DFT results

* defect chalcopyrite zinc thiogallate (I$\bar{4}$): r2SCAN bulk modulus 51 GPa
* triclinic Sr$_2$P$_4$O$_{12}$·6H$_2$O (P$\bar{1}$): r2SCAN+rVV10 bulk modulus 45 GPa
* L21 Ni$_2$ZnGe: r2SCAN+rVV10 bulk modulus 184 GPa
* orthorhombic Fe$_5$CoGa$_2$ (Pbam): r2SCAN bulk modulus 163 GPa
* tetragonal In$_2$AsP (P$\bar{4}$m2): r2SCAN+rVV10 bulk modulus 65 GPa
* hexagonal ScHf (P$\bar{6}$m2): r2SCAN bulk modulus 82 GPa
* monoclinic ZnSiAsP (Cc): r2SCAN+rVV10 bulk modulus 88 GPa
* orthorhombic Sr$_3$Pd$_3$Ga$_2$ (Pnma): r2SCAN bulk modulus 51 GPa
* rhombohedral Pd$_3$Se$_2$ (R32): r2SCAN bulk modulus 98 GPa
* rhombohedral InSnTe (R$\bar{3}$m): r2SCAN+rVV10 bulk modulus 27 GPa
* tetragonal Ag$_2$CuPS$_4$ (I$\bar{4}$): r2SCAN bulk modulus 67 GPa
* rhombohedral Mg$_2$AlCr$_3$S$_8$ (R$\bar{3}$m): r2SCAN bulk modulus 88 GPa
* triclinic Sn$_5$S$_6$ (P$\bar{1}$): r2SCAN bulk modulus 18 GPa
* monoclinic SrCa$_3$Mg$_4$Si$_8$O$_{24}$ (P2): r2SCAN bulk modulus 118 GPa
* AgAsF6 (Fm-3m): r2SCAN bulk modulus 31 GPa
* orthorhombic Ra$_2$IrO$_5$ (Pnma): r2SCAN+rVV10 bulk modulus 92 GPa
* cubic zinc rhodium oxide (ZnRh$_2$O$_4$) (Fd$\bar{3}$m): r2SCAN+rVV10 bulk modulus 207 GPa
* monoclinic C$_5$H$_8$S$_2$ (P2$_1$/c): r2SCAN+D4 bulk modulus 11 GPa
* triclinic sodium orthogermanate (Na$_4$GeO$_4$) (P$\bar{1}$): r2SCAN bulk modulus 60 GPa
* orthorhombic Na$_3$AlAs$_2$ (Ibam): r2SCAN bulk modulus 25 GPa
* tetragonal KLiSe (P4/nmm): r2SCAN+rVV10 bulk modulus 28 GPa
* tetragonal Nb$_4$CoSi (P4/mcc): PBEsol bulk modulus 205 GPa
* monoclinic MgCoGa$_2$ (P2$_1$/c): PBEsol bulk modulus 102 GPa
* orthorhombic MgNi$_2$O$_3$ (Immm): r2SCAN bulk modulus 199 GPa
* monoclinic Pd$_4$B (C2/c): r2SCAN bulk modulus 170 GPa
* cubic Mg$_3$AlN (Pm$\bar{3}$m): r2SCAN bulk modulus 79 GPa
* hexagonal NdCoZn$_4$ (P$\bar{6}$m2): r2SCAN bulk modulus 92 GPa
* monoclinic HfNb$_5$C$_6$ (C2/m): r2SCAN bulk modulus 301 GPa
* BaSm2Te4 (Pnma): r2SCAN+rVV10 bulk modulus 41 GPa
* cubic W$_3$Mo (Fm$\bar{3}$m): r2SCAN bulk modulus 309 GPa
* hexagonal magnesium boron nitride (Mg$_3$BN$_3$) (P6$_3$/mmc): r2SCAN bulk modulus 108 GPa
* orthorhombic Hf$_3$Mn$_2$Ga$_6$ (Pmmn): r2SCAN bulk modulus 111 GPa